Calculated properties

[r²SCAN] Cu2GaAlSe2S2 (C2), (20-1) surface: surface energy = 0.5 J/m²
[r²SCAN] TlLu₃ (P6₃/mmc) (remark: the magnetic order is undecided): largest atomic moment = 0.29 μB, magnetisation = 0.16 T, size of the spin polarisation at Fermi level = 35 %, lead of parallel spins over the best other order = 1 meV per magnetic atom
[HSE] Ag3NSeO3 (R3c): calculated band gap = 2.0 eV
[r²SCAN] Fe3NiP2 (Amm2): density = 7.25 g/cm³, energy above competing phases = 23 meV/atom, cohesive energy = 4.59 eV/atom, states at Fermi level = 0.54 per eV per atom
[r²SCAN] GaZn (Cmcm), Ne interstitial: volume that one added Ne atom takes up = 85.1 Å³, change of the cell's net moment with one Ne atom added = 0.00 μB
[r2SCAN+rVV10] Al₂Sc₄N (I4/mmm): magnetic moment = 0.0 μB per atom
[r2SCAN+DMFT at 600 K, paramagnetic] cubic SrVO3 (Pm-3m), double counting: following, kelvin: 600: paramagnet's gap by DMFT = 0.0 eV
[r²SCAN] CuCo (P3m1): bulk modulus = 186 GPa